formula & symmetry & method & energy spacing of the two uppermost valence bands [eV] \\
\hline
C$_{8}$H$_{14}$N$_{6}$S$_{2}$Zn & P$\bar{1}$, triclinic & r²SCAN+rVV10 & 0.03 \\
Sr$_{2}$CdB$_{2}$O$_{6}$ & C2/m, monoclinic & r²SCAN & 0.09 \\